compound; functional; remark; reaction threshold energy from thermochemistry at 0 K [eV]
gas-phase dissociative ionization e⁻ + Ta(NtBu)(NEt2)2 → Ta(NtBu)(NEt2)⁺ (rearranged) + NEt2 + 2 e⁻; r2SCAN-D4//ωB97X-D3(BJ); not checked against measurements; 9.44
gas-phase dissociative ionization e⁻ + SnMe2Cl2 → SnMeCl2 + CH3⁺ + 2 e⁻; B2GP-PLYP-D3(BJ)//ωB97X-D3(BJ); not checked against measurements; 12.62